| formula | space group | system | theory | work function [eV] |
|---|---|---|---|---|
| BaSr | - | (10-10)-oriented film, thickness ~11 Å, Ca replacing the outermost Ba atoms | rMS-RPBEl | 2.5 |
| Ag8Cu | - | (001)-oriented film, thickness ≈ 11 Å, indexed as {311} in the underlying cubic cell, Au substituted for the outermost Ag | r2SCAN meta-GGA | 4.8 |
| (11-20)-oriented SrMg2Rh surface | R3m | 11.5-Å-thick slab | r2SCAN+SOC | 3.1 |
| Co2Ni7 | - | (11-20) film, about 8 Å thick ({211} on the underlying cubic axes), with Cu for the outermost Ni | r2SCAN meta-GGA | 4.6 |
| CrPt5 | - | (010) film, about 12 Å thick, with Ir for the outermost Pt | DFT-LDA | 5.4 |
| (001)-oriented Sc2SbS surface | Pnma | 6.5-Å-thick slab | SCAN+rVV10 | 2.4 |
| (001)-oriented HfPd4Au4 surface | I4/mmm | 7.8-Å-thick slab | DFT (PBEsol) | 4.7 |
| (100)-oriented TiRu4Ge3 surface | I4/mmm | 10.6-Å-thick slab | r2SCAN meta-GGA | 4.7 |
| (101)-oriented Ta4NiP surface | P4/mcc | 3.8-Å-thick slab | DFT-LDA | 4.0 |
| (110)-oriented ZrTi2C3 surface | I4/mmm | 4.4-Å-thick slab | DFT (PBEsol) | 3.5 |
| (010)-oriented ScHfGe4 surface | Amm2 | 7.6-Å-thick slab | DFT (PBEsol) | 4.5 |
| (100)-oriented CaCo2BP surface | I4mm | 7.2-Å-thick slab | r2SCAN meta-GGA | 4.1 |
| Hf2VCN2 | P3m1 | (11-20) surface, 9.4 Å film | SG4 | 3.2 |
| CaYAuSn | F-43m | (110) surface, 12.9 Å film | HSE06 hybrid DFT | 3.4 |
| Sr2Pd2Ga | C2/c | (100) surface, 9.8 Å film | r2SCAN+SOC | 2.6 |
| (11-20)-oriented PtBi2Se surface | R-3m | 5.9-Å-thick slab | r2SCAN meta-GGA | 4.5 |
| (0001)-oriented Ta2Mo5 surface | R-3m | 12.8-Å-thick slab | DFT (PBEsol) | 4.0 |
| BaRh2Ge2 | I4/mmm | (101) surface, 3.9 Å film | BEEF-vdW | 4.4 |
| (10-10)-oriented HfV2B6 surface | P6/mmm | 13.7-Å-thick slab | DFT (PBEsol) | 5.3 |
| Zr3Co2PdAl3 | P-62m | (10-10) surface, 6.0 Å film | DFT-LDA | 3.8 |
| (010)-oriented PdNiGe2 surface | P21/m | 5.3-Å-thick slab | HSE06 hybrid DFT | 4.4 |
| La3BiS2 | P-3m1 | (11-20) surface, 4.3 Å film | r2SCAN+SOC | 2.6 |
| Nb6Mo5Co | Immm | (001) surface, 13.5 Å film | DFT (PBEsol) | 4.7 |
| Au3InSb2 | I4/mmm | (100) surface, 7.9 Å film | r2SCAN+D3(BJ) | 4.7 |